compound; case; theory; remark; solute binding energy at the most stable site relative to an interstitial site in bulk W, negative if bound [eV]
C-doped Σ7 (321)[-111] symmetric tilt grain boundary in bcc W; areal solute density 1/0.94 nm⁻²; GGA-PBEsol; the same calculation in r2SCAN missed its lab check; -2.25
interfacial B at coincident W(001)/TiN(001); one solute atom per 0.80 nm², with TiN strained -0.2% and -0.2% to fit a 8:9 surface-cell match at 45° rotation; r²SCAN; "not checked against measurements; an idealized interface, with no sites tried inside the TiN"; -4.18